Computed values

Co3Al2Fe [P-3m1] was studied in PBE, where its volumetric mass density equals 6.866 g/cm^3, its mean nearest-neighbor separation equals 2.449 Å, its a equals 4.022 Å, its lattice parameter c equals 4.948 Å, its mean Al–neighbor distance (8 nearest neighbors) equals 2.469 Å and its mean Fe–neighbor distance (8 nearest neighbors) equals 2.462 Å.
Within PBEsol, MnW3 [Fm-3m] is found to have a D(E) averaged from about 0.4 eV below to about 0.4 eV above EF of 0.900 states/eV per atom, a DOS spin polarization near EF of 30.18 % and a highest spin magnetic moment among all atomic sites of 0.832 Bohr magnetons.
A neutral Ge vacancy (V_Ge) in GeSi2N4 [P21/m] (28-atom cell, μi = μi(pure element)) was studied in vdW-DF-cx (remark: doubtful: it includes the strain energy of another functional's geometry), where its defect formation energy equals 8.8 eV.
Within PBE, Sn2Mn3Ta3 [P-6m2] is found to have a D(E) averaged from about 0.4 eV below to about 0.4 eV above EF of 0.880 states/eV per atom, a DOS spin polarization near EF of -3.44 % and a highest spin magnetic moment among all atomic sites of 1.768 Bohr magnetons.